First-principles data

monoclinic SnAgF₅(110) [C2/c] (Ag termination above F) was studied in DFT-r2SCAN, where its surface energy equals 0.2 J m-2. The (110) surface of LaAg8Al4 [I4/mmm] (ending in half a plane of Al over 2 Ag) was studied in DFT-r2SCAN, where its surface energy equals 1.2 J m-2. The H–Sn complex (Hᵢ–Sn_{In}) in monoclinic ZnGaInO₄ [P2/m] (ordered arrangement of the alloy atoms) was studied in PBE0, where its binding energy (> 0 is attractive) for Sn_{In}[+] + Hᵢ[+] -> (Sn_{In}-Hᵢ)[2+] equals -0.41 eV. Within DFT-r2SCAN, Aurivillius-phase Ta₂Bi₂SrO₉(110) [Cmc2₁] (O termination above BiO and TaO) is found to have a theoretical surface band gap of 2.62 eV. Within DFT-r2SCAN, Al on Si's site next to Si on Hf's site in HfSiO4 [I41/amd] (remark: Al_Si–Si_Hf can rearrange into a lower defect) is found to have a (-/0) CTL above the VBM of 0.33 eV, a (2-/-) CTL above the VBM of 4.71 eV and a (3-/2-) CTL above the VBM of 5.29 eV. Within DFT-r2SCAN, a random alloy of Ba₃V₁.₅Nb₀.₅O₈ [R-3m] is found to have an alloy formation energy relative to the end members of 2.7 meV per atom, a solid-solution interaction parameter W of 0.095 eV per shared site, a density of 5.21 g/cc and a relative excess volume V^E/V_Vegard of 0.0 %. Within DFT-r2SCAN, tetragonal TiYGe(101) [P4/nmm] (Y termination above Y) is found to have a work function Φ of 3.1 eV. hexagonal CdBr₂ [P6₃mc] was studied in r2SCAN+rVV10, where its theoretical monolayer band gap equals 3.98 eV.